crystal & case & method & remark & ΔQ (+1/0) [amu^½ Å] & largest atom displacement on changing charge state, +1/0 [Å] \\
\hline
gallium(III) arsenide & H$_{\mathrm{i}}$-Ga$_{\mathrm{As}}$ pair, net spin moment: 0 μB for charge +1, 1 μB for charge 0 & DD-r2SCAN & the spin is unsure & 3.25 & 0.25 \\